We ran DFT (LDA) on pyrite-type iron ditelluride and found that its mean density of states in a window of roughly ±0.4 eV centred on EF is 0.399 states/eV per atom.
We ran GLLB-SC on an ultrathin sheet of antimony phosphate (SbPO4) and found that its CBM effective mass is 5.35 m0.
We ran DFT (PBEsol) on a neutral Be monovacancy (VBe) (site 2 of 3) in Be3Ti in C2/m (36-atom host supercell) and found that its mean outward relaxation of the nearest neighbours around the defect is -0.022 angstrom and its maximum change in position of a host atom is 0.140 angstrom.
When the (10-10) surface of SSn3Te2 in P-3m1 (15.0 Å thick layer) is calculated with DFT (r2SCAN), the conduction band minimum below the vacuum level is 4.10 eV.